Calculated properties

We ran HSE06@PBE on LaBiAl2O6 [R32] (+2% biaxial strain in the (0001) plane) and found that its theoretical smallest direct gap is 3.829 eV.